Computed values

CuAu-type In0.5Ga0.5As, substitutional palladium impurity at the gallium site, (001) layers occupied alternately by In and Ga (in practice a mostly random solid solution), charge q = +1 / r2SCAN (remark: such values missed their lab check; one k-point can split like atoms by about 0.3 eV) / initial-state As 3d BE shift vs. pristine bulk (one atom at 2.4 Å from the defect center, lower-valued of 2 distinct environments there) 0.19 eV / initial-state As 3d core-level binding energy shift relative to the pristine crystal for an atom 2.4 Å from the defect center (higher value of 2 inequivalent site types at that distance) 0.34 eV / As 3d core-electron binding energy shift ΔCEBE referenced to defect-free bulk (initial-state model, mean of 2 atoms at a distance of 2.5 Å from the defect centre) 0.46 eV